Computed values

With r²SCAN+SOC, we obtain for triclinic C16H12ClNO3 in P-1 a valence spin splitting of 0.00 meV, a valence spin splitting coefficient α of 0.00 eV Å, a conduction spin splitting of 0.00 meV and a conduction spin splitting coefficient α of 0.00 eV Å. Calculations on C4H10ClF2N in P21/c with r²SCAN+SOC yield a valence spin splitting of 0.00 meV, a valence spin splitting coefficient α of 0.00 eV Å, a conduction spin splitting of 0.00 meV and a conduction spin splitting coefficient α of 0.00 eV Å. Calculations on ZnSbAsO6 in P-31c with r²SCAN+SOC yield a valence spin splitting of 0.00 meV, a valence spin splitting coefficient α of 0.00 eV Å, a conduction spin splitting of 0.00 meV and a conduction spin splitting coefficient α of 0.00 eV Å. Calculations on monoclinic MgBr2·9H2O in C2/c with r²SCAN+SOC yield a valence spin splitting of 0.00 meV, a valence spin splitting coefficient α of 0.00 eV Å, a conduction spin splitting of 0.00 meV and a conduction spin splitting coefficient α of 0.00 eV Å. Calculations on monoclinic B2H2In2Na2O18P4 in P21/c with r²SCAN+SOC yield a valence spin splitting of 0.00 meV, a valence spin splitting coefficient α of 0.00 eV Å, a conduction spin splitting of 0.00 meV and a conduction spin splitting coefficient α of 0.00 eV Å. Calculations on tetragonal Cl4CsKPb in I4mm with r²SCAN+SOC yield a valence spin splitting of 8 meV, a valence spin splitting coefficient α of 0.35 eV Å, a conduction spin splitting of 72 meV and a conduction spin splitting coefficient α of 1.1 eV Å. With r²SCAN+SOC, we obtain for tetragonal CaCl5Rb2Tl in P4/mmm a valence spin splitting of 0.00 meV, a valence spin splitting coefficient α of 0.00 eV Å, a conduction spin splitting of 0.00 meV and a conduction spin splitting coefficient α of 0.00 eV Å. Calculations on NaAlGe2O6 in C2/c with r²SCAN+SOC yield a valence spin splitting of 0.00 meV, a valence spin splitting coefficient α of 0.00 eV Å, a conduction spin splitting of 0.00 meV and a conduction spin splitting coefficient α of 0.00 eV Å.